| compound | symmetry | functional | result |
|---|---|---|---|
| triclinic C9H9NO2 | P-1, #2 | r2SCAN+rVV10 | average Bader volume per C atom 9.4 Å³; average Bader volume per H atom 5.2 Å³; average Bader volume per O atom 17.5 Å³; average Bader volume per N atom 15.6 Å³ |
| orthorhombic Rb2H(BH4) | Imm2, #44 | r2SCAN meta-GGA | average Bader volume per Rb atom 28.7 Å³; average Bader volume per B atom 3.7 Å³; average Bader volume per H atom 13.5 Å³ |
| monoclinic Rb2HfBr4Cl2 | C2/m, #12 | r2SCAN+rVV10 | average Bader volume per Rb atom 28.4 Å³; average Bader volume per Hf atom 12.0 Å³; average Bader volume per Br atom 37.3 Å³; average Bader volume per Cl atom 31.9 Å³ |
| AgGa7Al3 | P3m1 | r2SCAN meta-GGA | average Bader volume per Ag atom 21.2 Å³; average Bader volume per Ga atom 19.8 Å³; average Bader volume per Al atom 12.4 Å³ |
| Rb2UO2Se2 | C2/m | r2SCAN+rVV10 | average Bader volume per Rb atom 27.2 Å³; average Bader volume per U atom 17.3 Å³; average Bader volume per O atom 16.9 Å³; average Bader volume per Se atom 39.4 Å³ |
| rhombohedral ZrTa2Mn9 | R-3m, #166 | r2SCAN meta-GGA | average Bader volume per Zr atom 15.1 Å³; average Bader volume per Ta atom 17.1 Å³; average Bader volume per Mn atom 14.0 Å³ |
| tetragonal Rb2KNiF6 | I4/mmm, #139 | r2SCAN+U | average Bader volume per Rb atom 25.9 Å³; average Bader volume per K atom 17.0 Å³; average Bader volume per Ni atom 6.9 Å³; average Bader volume per F atom 15.0 Å³ |
| C14H18N4O3 | P-1 | r2SCAN+rVV10 | average Bader volume per C atom 8.8 Å³; average Bader volume per H atom 5.7 Å³; average Bader volume per O atom 13.8 Å³; average Bader volume per N atom 16.4 Å³ |
| tetragonal GdRh2In | P4/mmm, #123 | r2SCAN meta-GGA | average Bader volume per Gd atom 15.1 Å³; average Bader volume per Rh atom 20.0 Å³; average Bader volume per In atom 17.4 Å³ |
| Hf2Fe3Si | P63/mmc | r2SCAN meta-GGA | average Bader volume per Hf atom 13.7 Å³; average Bader volume per Fe atom 13.8 Å³; average Bader volume per Si atom 16.2 Å³ |
| Pd4Cu3In2 | C2/m | r2SCAN meta-GGA | average Bader volume per Pd atom 16.9 Å³; average Bader volume per Cu atom 12.3 Å³; average Bader volume per In atom 14.8 Å³ |
| tetragonal Mg4Pd5Ga | P4/mmm, #123 | r2SCAN meta-GGA | average Bader volume per Mg atom 5.5 Å³; average Bader volume per Pd atom 24.1 Å³; average Bader volume per Ga atom 12.1 Å³ |
| hexagonal SmCuSn | P63/mmc, #194 | r2SCAN meta-GGA | average Bader volume per Sm atom 20.0 Å³; average Bader volume per Cu atom 18.6 Å³; average Bader volume per Sn atom 30.0 Å³ |
| rhombohedral Ni2PtSi4 | R-3m, #166 | r2SCAN meta-GGA | average Bader volume per Ni atom 12.8 Å³; average Bader volume per Pt atom 20.6 Å³; average Bader volume per Si atom 12.2 Å³ |
| monoclinic CsRh5Te8 | C2/m, #12 | r2SCAN+rVV10 | average Bader volume per Cs atom 36.5 Å³; average Bader volume per Rh atom 17.5 Å³; average Bader volume per Te atom 29.6 Å³ |
| orthorhombic La2Pt9Ga | Cmmm, #65 | r2SCAN meta-GGA | average Bader volume per La atom 20.0 Å³; average Bader volume per Pt atom 18.9 Å³; average Bader volume per Ga atom 12.6 Å³ |
| orthorhombic Pd7Te4 | P21212, #18 | r2SCAN meta-GGA | average Bader volume per Pd atom 18.1 Å³; average Bader volume per Te atom 23.0 Å³ |
| monoclinic CsBiBeTe3 | P21/m, #11 | r2SCAN+rVV10 | average Bader volume per Cs atom 39.3 Å³; average Bader volume per Bi atom 25.9 Å³; average Bader volume per Be atom 3.5 Å³; average Bader volume per Te atom 47.7 Å³ |
| Cd(SH)Cl | Pmn21 | r2SCAN meta-GGA | average Bader volume per Cd atom 16.8 Å³; average Bader volume per H atom 5.9 Å³; average Bader volume per S atom 26.6 Å³; average Bader volume per Cl atom 29.4 Å³ |
| hexagonal Nb2RhGa3 | P63/mmc, #194 | r2SCAN meta-GGA | average Bader volume per Nb atom 16.0 Å³; average Bader volume per Rh atom 18.2 Å³; average Bader volume per Ga atom 13.8 Å³ |
| monoclinic C4H7N9 | P21/c, #14 | r2SCAN+rVV10 | average Bader volume per C atom 7.3 Å³; average Bader volume per H atom 5.7 Å³; average Bader volume per N atom 12.7 Å³ |
| SrZn3 | Pmmn | r2SCAN meta-GGA | average Bader volume per Sr atom 21.9 Å³; average Bader volume per Zn atom 22.4 Å³ |
| monoclinic CsRbGeOSeS | C2/m, #12 | r2SCAN+rVV10 | average Bader volume per Cs atom 38.9 Å³; average Bader volume per Rb atom 30.8 Å³; average Bader volume per Ge atom 12.1 Å³; average Bader volume per O atom 19.1 Å³; average Bader volume per Se atom 45.1 Å³; average Bader volume per S atom 37.2 Å³ |
| monoclinic CaBiO2Cl | P21/m, #11 | r2SCAN meta-GGA | average Bader volume per Ca atom 12.6 Å³; average Bader volume per Bi atom 23.3 Å³; average Bader volume per O atom 15.1 Å³; average Bader volume per Cl atom 32.8 Å³ |
| Be4WO7 | F-43m | r2SCAN meta-GGA | average Bader volume per Be atom 1.4 Å³; average Bader volume per W atom 8.4 Å³; average Bader volume per O atom 13.4 Å³ |
| tetragonal BaAg6Se4 | I4/mmm, #139 | r2SCAN meta-GGA | average Bader volume per Ag atom 20.2 Å³; average Bader volume per Ba atom 27.9 Å³; average Bader volume per Se atom 26.7 Å³ |
| Y12Ga9Ge11 | Amm2 | r2SCAN meta-GGA | average Bader volume per Y atom 16.3 Å³; average Bader volume per Ga atom 21.8 Å³; average Bader volume per Ge atom 25.0 Å³ |
| tetragonal Rb2KRhF6 | I4/m, #87 | r2SCAN meta-GGA | average Bader volume per Rb atom 26.4 Å³; average Bader volume per K atom 17.5 Å³; average Bader volume per Rh atom 11.8 Å³; average Bader volume per F atom 15.6 Å³ |
| monoclinic Ca2MgScSe4 | P2/m, #10 | r2SCAN meta-GGA | average Bader volume per Ca atom 13.6 Å³; average Bader volume per Mg atom 6.2 Å³; average Bader volume per Sc atom 11.8 Å³; average Bader volume per Se atom 34.7 Å³ |
| Mg2RhIr | Cm | r2SCAN meta-GGA | average Bader volume per Mg atom 5.4 Å³; average Bader volume per Rh atom 23.6 Å³; average Bader volume per Ir atom 26.7 Å³ |
| tetragonal CoNi9Zn2 | P4/mmm, #123 | r2SCAN meta-GGA | average Bader volume per Co atom 10.3 Å³; average Bader volume per Ni atom 11.0 Å³; average Bader volume per Zn atom 10.5 Å³ |
| hexagonal EuCuBi | P63/mmc, #194 | r2SCAN+rVV10 | average Bader volume per Eu atom 21.4 Å³; average Bader volume per Cu atom 19.4 Å³; average Bader volume per Bi atom 35.8 Å³ |